Y6C2PSe3 (C2/m) by r²SCAN => ε$_{1}$ at 633 nm 8.7, Im(ε) at 633 nm 5.6
C12H8Cl2N4Ni (Fdd2) by r2SCAN+rVV10 => net magnetic moment μ 0.07 μB/atom